Calculated properties

Task: estimate the r2SCAN+rVV10 result for a Ru atom (in O3Ru; bonded to 3 O, and to In of the surface) of reacted RuO4 (split into O3Ru (on In and P) and O (on In and P)) on clean InP(110) surface (areal coverage of 0.68 per square nanometer) (remark: other products may be lower).
Answer: shortest Ru–O bond length 1.71 angstrom, longest Ru–O bond 2.06 angstrom, adsorbate–surface Ru–In bond length 2.81 angstrom and vertical position with respect to the top non-H surface atom prior to adsorption 0.8 angstrom